First-principles data

We ran r²SCAN on vacancy-mediated Ti diffusion in AlRu (Pm-3m) (Ti substituting for Ru together with an Ru vacancy as the initial state, whose lowest-energy solute-vacancy complex places Ti on an Al site) and found that its net atomic charge of Ti from Bader analysis, lowest-energy state is 1.41 e, its local magnetic moment on Ti in the most stable configuration is 0 μ_B, its relaxation volume in the lowest-energy state is 4.2 Å3, its shortest Ti–Ru interatomic distance in the most stable configuration is 2.48 angstrom and its shortest Ti–Al interatomic distance in the most stable configuration is 2.83 angstrom.
When a surface Ti atom (bonded to 8 Si, and to C and Co of the adsorbate; 0.1 Å below the adsorbate-free surface's top heavy atom) beside reacted Co(CO)3(NO) (split into C3CoO3 (on Si and Ti), N (on Si and Ti) and O (on Si and Ti)) on bare TiSi2 (001) substrate (C54 phase) (adsorbate coverage of 0.64 per nm²) is calculated with r2SCAN on r2SCAN+rVV10 geometries (remark: the thin slab distorts; the surface is metastable, as it has a lower form; other products may be lower), the ground-state Bader charge of Ti is 1.27 e and the Bader charge of Ti with the core hole (hole charge included) is 0.86 e.
When a Ti atom (bonded to 4 N at 2.02 to 2.11 Å and 1 O at 2.11 Å; 3.0 Å from the defect's centre; in the electrode's outer plane that the polarization points towards) at a Ti vacancy (in the electrode's outer plane that the polarization points towards) in a stack of orthorhombic-phase Hf0.5Zr0.5O2 with TiN(111) top and bottom electrodes is calculated with r²SCAN (remark: one small model of the interface; atoms move off their sites; the stack's own moments are left out), the ground-state Bader charge of Ti is 1.48 e.
We ran r²SCAN on vacancy-mediated Ti diffusion in AlSc (Pm-3m) (replacing aluminum, with an aluminum-site vacancy as its partner) and found that its net atomic charge of Ti from Bader analysis, lowest-energy state is 0.17 e, its local magnetic moment on Ti in the most stable configuration is 1.70 μ_B, its relaxation volume in the lowest-energy state is 3.0 Å3, its shortest Ti–Sc interatomic distance in the most stable configuration is 2.93 angstrom and its shortest Ti–Al interatomic distance in the most stable configuration is 3.26 angstrom.